When hexagonal wurtzite AlN with a cation-site Mg fraction of 2.08% and an anion-site O fraction of 2.08% (unstressed, disorder represented by a single Al47MgN47O quasirandom cell) is calculated with r2SCAN+rVV10, the ECN of Al is 4.0, the mean bond distance of Al to its bonded neighbours is 1.888 Å, the ECN of Mg is 4.0, the mean bond distance of Mg to its bonded neighbours is 2.020 Å, the ECN of N is 4.0 and the mean bond distance of N to its bonded neighbours is 1.889 Å.